Calculated properties

| Formula | Symmetry | Functional | Remark | Result |
|---|---|---|---|---|
| RbLiTl2Cl8 | R32 | r2SCAN + SOC | - | valence spin splitting 14 meV; valence spin splitting coefficient α 0.13 eV Å; conduction spin splitting 0.00 meV |
| Ge1 In1 O6 Sb1 | P42nm, tetragonal | r2SCAN + SOC | - | valence spin splitting 0.00 meV; conduction spin splitting 0.00 meV |
| F6 Fr2 In1 Rb1 | Fm-3m, cubic | r2SCAN | - | electron density of states mass 0.44 m_e; effective density of conduction states at 300 K 7.3e+18 per cm³; distance to the next conduction band 2.51 eV; hole mass 2.9 m_e; hole density of states mass 17 m_e; effective density of valence states at 300 K 1.8e+21 per cm³ |
| Ca1 Cu4 Si4 Y1 | P4/mmm, tetragonal | r2SCAN | - | field gradient Vzz (Cu) -0.92 ×10²¹ V/m²; field gradient's asymmetry (Cu) 0.44; quadrupole coupling size (Cu) 4.87 MHz; highest NQR line (Cu) 2.51 MHz |
| Al3 Mn1 Ni4 | R-3m, rhombohedral | r2SCAN | - | field gradient Vzz (Mn) -0.29 ×10²¹ V/m²; field gradient's asymmetry (Mn) 0.00; quadrupole coupling size (Mn) 2.27 MHz; highest NQR line (Mn) 0.682 MHz |
| C2H8Cl2CuN4 | C2/c, monoclinic | r2SCAN+rVV10 | - | hole mass (along b) 22 m_e |
| Ga16 Rh7 Ti6 | Fm-3m, cubic | r2SCAN | - | field gradient Vzz (Ti) 4.10 ×10²¹ V/m²; field gradient's asymmetry (Ti) 0.00; quadrupole coupling size (Ti) 24.5 MHz; highest NQR line (Ti) 5.25 MHz |
| La2 Ni3 P4 Rh1 | P-4m2, tetragonal | r2SCAN | - | formation energy -1.09 eV per atom |
| Ge4 Ir3 Sr2 Zn1 | P-4m2, tetragonal | r2SCAN | - | electrons per atom (filled shells, Ir 5d) 8.2; band centre from the Fermi level (filled shells, Ir 5d) -2.76 eV; electrons per atom (filled shells, Zn 3d) 10; band centre from the Fermi level (filled shells, Zn 3d) -7.70 eV; electrons per atom (filled shells, Ge 4s) 1.5; band centre from the Fermi level (filled shells, Ge 4s) -9.14 eV |
| ZrTi5 | Cmmm | r2SCAN | - | field gradient Vzz (Zr) -0.75 ×10²¹ V/m²; field gradient's asymmetry (Zr) 0.80; quadrupole coupling size (Zr) 3.20 MHz; highest NQR line (Zr) 0.876 MHz |
| L21 Ni2VAl | - | r2SCAN | - | interband ε2 (3 eV) 25; interband ε2 (5 eV) 5.7 |
| Ac1 Cl2 H1 | P21/m, monoclinic | r2SCAN | - | field gradient Vzz (Ac) 12.5 ×10²¹ V/m²; field gradient's asymmetry (Ac) 0.42; field gradient Vzz (H) -0.28 ×10²¹ V/m²; field gradient's asymmetry (H) 0.20; quadrupole coupling size (H) 0.019 MHz; highest NQR line (H) 0.015 MHz |
| Co1 Nb2 O9 Sr3 | C2/m, monoclinic | r2SCAN+U | - | formation energy -3.04 eV per atom |
| As1 Bi2 Y3 | I4/mmm, tetragonal | r2SCAN+rVV10 | - | interband ε2 (0.5 eV) 10; interband ε2 (0.75 eV) 4.5; interband ε2 (1 eV) 7.2; interband ε2 (1.25 eV) 14; interband ε2 (1.5 eV) 13; interband ε2 (2 eV) 12 |
| Ga4 In9 Sc11 | Cmmm, orthorhombic | r2SCAN | - | mean Bader charge (Sc) 1.32 e; mean Bader charge (In) -1.01 e; mean Bader charge (Ga) -1.35 e |
| Cs1 I6 Sc1 Y1 | C2, monoclinic | r2SCAN+rVV10 | - | Neel temperature 4.5 K; mean field temperature 10 K; Curie Weiss temperature -10 K; magnon bandwidth 5.4 meV; fastest magnon speed 5.2 km/s |
| Li1 Ni6 Si6 | P6/mmm, hexagonal | r2SCAN | - | electrons per atom (filled shells, Ni 3d) 8.9; band centre from the Fermi level (filled shells, Ni 3d) -2.85 eV; electrons per atom (filled shells, Si 3p) 3.0; band centre from the Fermi level (filled shells, Si 3p) -4.75 eV |
| C2 Nb3 P2 V1 | P3m1, trigonal | r2SCAN | - | mean Bader basin volume (Nb) 11.9 Å³; mean Bader basin volume (V) 8.7 Å³; mean Bader basin volume (C) 11.6 Å³; mean Bader basin volume (P) 18.2 Å³ |
| MgZr2Co3 | P4/mmm | r2SCAN | metallic, and in good metals electrons carry most of the heat | bulk over shear modulus 1.61; longitudinal sound speed 5.34 km/s; transverse sound speed 3.11 km/s; mean sound speed 3.45 km/s; Debye temperature 409 K; minimum lattice thermal conductivity 1.0 W/(m K) |
| Hf1 Nb1 Ru2 | P4/mmm, tetragonal | r2SCAN | - | states at the Fermi level 0.78 per eV per atom |
| I7 In4 Sc1 | C2/m, monoclinic | r2SCAN+rVV10 | - | calculated band gap 1.26 eV |
| La5 Se4 Sn1 | I4/m, tetragonal | r2SCAN+rVV10 | - | electrons per atom (filled shells, La 5d) 2.1; electrons per atom (filled shells, La 4f) 0.2; band centre from the Fermi level (filled shells, La 4f) -2.17 eV; electrons per atom (filled shells, Sn 5s) 1.3; band centre from the Fermi level (filled shells, Sn 5s) -7.13 eV; electrons per atom (filled shells, Sn 5p) 2.9 |
| B3 Nd1 O6 | C2/c, monoclinic | r2SCAN | - | electron effective mass 2.50 electron masses |
| Am1 As1 K1 S4 | P21/m, monoclinic | r2SCAN+rVV10 | - | energy above hull 78 meV/atom; cohesive energy 3.81 eV/atom; density 4.46 g/cm³; formation energy with spin-orbit coupling -1.093 eV/atom |